formula & system & theory & remark & result \\
\hline
TiN(100) (clean surface) & reaction Ru(EtCp)(NC4H4) → Ru(NC4H4)* + EtCp* (Ru(EtCp)(NC4H4) = (ethylcyclopentadienyl)(pyrrolyl)ruthenium), A = 1.16 nm² per cell & RPBE//r2SCAN+rVV10 & not checked against measurements & reaction energy before product desorption, relative to the separated reactants 1.06 eV \\
bare amorphous Al2O3 & reaction [C6H6N]* + HfCl4 → Cl* + [C6H6N]HfCl3 at a full inhibitor layer of aniline (bound by aniline → C6H6N* + H*; 2.7 per nm²), less one molecule per cell,, 1.11 nm² cell & ωB97M-V//r2SCAN+rVV10 & not checked against measurements; one patch of a glass that a learned potential made & ΔE, separated reactants → separated products 0.37 eV \\
aminated m-HfO2(001) slab carrying bridge-bonded NH2 (3.8 nm⁻²) and bridge-bonded OH (3.8 nm⁻²) & reaction O-H* + MoOCl4 → O-MoOCl3* + HCl, A = 1.06 nm² per cell & HSE06-D3(BJ)//r2SCAN+rVV10 & not checked against measurements; the slab has a lower form & ΔE, separated reactants → separated products -0.47 eV \\
bare W(110) & reaction MoCl5 → MoCl4* + Cl* at a full inhibitor layer of benzoic acid (bound by PhCOOH → C7H5O2* + ½ H2; 2.0 per nm²), 1.48 nm² cell & rev-vdW-DF2//r2SCAN+rVV10 & not checked against measurements; the inhibitors move aside, over an unknown barrier & reaction energy before product desorption, relative to the separated reactants -1.24 eV \\
amorphous SiO2 with 4.1 F per nm² & reaction MoOCl4 → MoOCl4* (with its Mo=O added across a bond of the surface's Si, which opens), 1.45 nm² cell & ωB97M-V//r2SCAN+rVV10 & not checked against measurements; one patch of a glass that a learned potential made; the slab has a lower form & reaction energy before product desorption, relative to the separated reactants 0.40 eV \\
bare Mo(110) & reaction MoO2Cl2 → MoO2Cl2* (between the inhibitors) at a full inhibitor layer of hexanethiol (bound by HexSH → C6H13S* + ½ H2; 5.9 per nm²), less one molecule per cell,, 1.54 nm² cell & rev-vdW-DF2//r2SCAN+rVV10 & not checked against measurements; the inhibitors move aside, over an unknown barrier; the reference layer relaxed to a lower form & reaction energy before product desorption, relative to the separated reactants -2.99 eV \\
silicon (100)-(2×1) surface in which every dimer carries one NH2 group and one hydrogen atom (NH2 always on the same side of the row) & reaction N-H* + MoO2Cl2 → N-MoOCl2(OH)*, A = 1.18 nm² per cell & r2SCAN+rVV10 & not checked against measurements; other bonds change too & reaction energy before product desorption, relative to the separated reactants -2.01 eV \\
rutile SnO2(110) terminated by 4.7 terminal and 4.7 bridging OH groups per nm² & reaction O-H* + HfCl4 → O-HfCl3* + HCl at a full inhibitor layer of (dimethylamino)trimethylsilane (bound by SiMe3(NMe2) + H* → SiC3H9* + C2H7N; 2.3 per nm²), less one molecule per cell,, A = 1.29 nm² per cell & r2SCAN+rVV10 & not checked against measurements; sensitive to the slab's thickness & reaction energy before product desorption, relative to the separated reactants -1.18 eV; ΔE, separated reactants → separated products -0.93 eV \\
pristine Cu(111) & reaction RuO4 → RuO4* (between the inhibitors) at a full inhibitor layer of butyltrihydroxysilane (bound by Si(nBu)(OH)3 → SiC4H11O3* + ½ H2; 5.4 per nm²), less one molecule per cell,, A = 1.48 nm² per cell & optB88-vdW//r2SCAN+rVV10 & not checked against measurements; the inhibitors move aside, over an unknown barrier; the reference layer relaxed to a lower form & reaction energy before product desorption, relative to the separated reactants -1.25 eV \\
amorphous MoO3 with 4.1 OH/nm² (model of the native oxide on Mo) & reaction Ru(cymene)(chd) → Ru(cymene)* + chd (Ru(cymene)(chd) = (1,3-cyclohexadiene)(p-cymene)ruthenium), A = 1.46 nm² per cell & r2SCAN+rVV10 & not checked against measurements; one patch of a glass that a learned potential made & ΔE, separated reactants → separated products -0.80 eV \\
β-Si3N4(0001) with 6.0 OH and 6.0 NH per nm², carrying the product of O-H* + Mo(PhEt)2 → O-Mo(PhEt)(PhEt·H)* & reaction Mo(PhEt)(PhEt·H)* + H2 → Mo(PhEt·H)(H2)* + PhEt (with the co-reactant's H-H bond parted), A = 1.50 nm² per cell & rev-vdW-DF2//r2SCAN+rVV10 & not checked against measurements; the reference surface relaxed to a lower form; the slab has a lower form; the surface rearranged as it relaxed & ΔE, separated reactants → separated products 0.36 eV \\
(0001) surface of wurtzite CoO bearing 5.7 bridging OH groups per square nanometre, representing cobalt native oxide & reaction O-H* + Hf(NMe2)4 → O-Hf(NMe2)3* + HNMe2 (Hf(NMe2)4 = tetrakis(dimethylamido)hafnium) at a full inhibitor layer of butylphosphonic acid (bound by BuPO3H2 → PC4H10O3* + H*; 2.8 per nm²), A = 1.40 nm² per cell & r2SCAN+rVV10 & not checked against measurements; a product has no bond to the surface, and might desorb; a surface atom is drawn up, over an unknown barrier; other bonds change too & reaction energy before product desorption, relative to the separated reactants -1.92 eV; ΔE, separated reactants → separated products -1.27 eV \\
disordered RuO2 layer on Ru(0001), with 3.8 OH per nm² (a model of ruthenium's native oxide) & reaction O-H* + HfCp(OMe)3 → O-Hf(OMe)3* + CpH (HfCp(OMe)3 = (cyclopentadienyl)trimethoxohafnium), 1.57 nm² cell & r2SCAN+rVV10 & not checked against measurements; one patch of a glass that a learned potential made; other bonds change too & ΔE, separated reactants → separated products -0.32 eV; energy required to desorb the gaseous product 0.87 eV \\
unpassivated (010)-oriented NiSi (Pnma axes, with b the smallest lattice constant) & reaction RuCp2 → C10H9Ru* + H* (by C-H scission; RuCp2 = bis(cyclopentadienyl)ruthenium), A = 1.13 nm² per cell & rev-vdW-DF2//r2SCAN+rVV10 & not checked against measurements; the slab has a lower form & reaction energy before product desorption, relative to the separated reactants -1.38 eV \\